Computed values

CuYSrSeS2 (Cmcm, #63) by HSE06 hybrid DFT => calculated band gap 2.1 eV
PdNb2Hf2 (I4/mmm, #139) by r2SCAN meta-GGA => nearest-neighbour Nb–Nb distance 2.81 Å, NN Hf–Pd separation 2.89 Å
Sc3As2Te (I4/mmm) by r2SCAN meta-GGA => per-atom electron population of the occupied Sc(3d) states 1.8, DOS-weighted average of E − EF over occupied Sc 3d states -3.04 eV, per-atom electron population of the occupied As(4s) states 1.6, DOS-weighted average of E − EF over occupied As 4s states -11.22 eV, per-atom electron population of the occupied As(4p) states 4.1, DOS-weighted average of E − EF over occupied As 4p states -3.11 eV
NaSrCuF6 (P312) by r2SCAN meta-GGA => NN Cu–F separation 1.89 Å, NN Na–F separation 2.23 Å, NN Sr–F separation 2.44 Å